Simulation summary

a Pca2_1 Hf0.5Zr0.5O2 (110) slab in vacuum (8 cation layers) (polar axis c, Hf and Zr in alternate planes, with 3 HF taken up on each face per 37 Å² cell) was studied in r2SCAN+rVV10 (remark: not checked against measurements), where its mean cation q_Bader (cation layer 1 from the surface, two-face average) equals 2.72 e, its mean cation q_Bader (cation layer 2 from the surface, two-face average) equals 2.68 e, its mean cation q_Bader (cation layer 3 from the surface, two-face average) equals 2.68 e and its mean cation q_Bader (cation layer 4 from the surface, two-face average) equals 2.67 e.
Within r²SCAN, an O atom (bonded to 3 In and 1 Zn at 1.97 to 2.32 Å) in a-InGaZnO4 model prepared by cooling at 270 K/ps (defect-free, quenched sample 4) (remark: such values missed their lab check; a learned potential made the glass) is found to have a ¹⁷O quadrupole coupling C_Q (eQV_zz/h) of 2.24 MHz and an EFG tensor asymmetry of 0.85.
The reaction SiMe3(NMe2) → SiMe3* + NMe2* (with further changes of bonds; SiMe3(NMe2) = (dimethylamino)trimethylsilane) on hydroxylated hexagonal La2O3(0001), with 10.0 OH per nm² (1.20 nm² cell, gas at 10 Pa) was studied in transition-state theory on rev-vdW-DF2//r2SCAN+rVV10 (remark: this method missed its lab check on sticking probabilities; the slab has a lower form; the surface has many forms, and lower ones may exist; with estimated vibrations), where its log10(k/s⁻¹) from the adsorbed state at 250 °C equals -0.1.
CsTe2O6 (space group Fd-3m, cubic) (r2SCAN structure) was studied in r2SCAN + Boltzmann transport with a constant mean free path (remark: this method missed its lab check; its Fermi surface is small, so slight doping could change this greatly; the mean Hall coefficient's sign depends on the scattering that is assumed; the bands' parts of the mean Hall coefficient nearly cancel, so unequal scattering could change even its sign), where its ordinary Hall effect (OHE) coefficient at 295 K (weak field, negative for electrons) equals 46.7 ×10⁻¹⁰ m³/C.
one Sb atom on free-standing monolayer h-BN with a 21.8° tilt boundary of pentagons and heptagons, with N-N bonds was studied in r2SCAN+rVV10 (remark: not checked against measurements), where its crossing barrier from the upper face to the lower face, with the landed adatom as initial state equals 4.11 eV and its bottom-to-top penetration barrier (E_b) from the as-landed adsorbed state equals 4.11 eV.
Within RPBE//r2SCAN+rVV10, the etch step (*Ge)2(*GeH)SiH + HCl(g) → (*Ge)2SiHCl + *GeH2 (HCl breaking the Si-Ge dimer bond; Ge in place of three of the site's Si neighbours) on Si(100)-(2×1):H with one H on each dimer atom (1.18 nm² cell) (remark: not checked against measurements) is found to have an adsorption energy before reaction (negative if bound) of 0.09 eV and an E(product) − E(separated reactants) of -0.32 eV.
P on In's site in zinc-blende InP (space group F-43m) (charge +2, Td symmetry, atom: the defect's P, with 4 P as neighbours) was studied in r²SCAN (remark: further local modes may be missing), where its on-site force constant along the stiffest axis (all other atoms fixed) equals 11.6 eV/Å², its self-force constant along the middle principal axis with the rest of the lattice frozen equals 11.6 eV/Å² and its smallest eigenvalue of the on-site force-constant matrix with all other atoms held fixed equals 11.6 eV/Å².
Within ωB97M-V//ωB97X-D3(BJ), SiCl(NH2)2⁻(g) → SiCl(NH2)(g) + NH2⁻(g) (remark: not checked against measurements) is found to have a dissociation energy D_0 of 3.37 eV.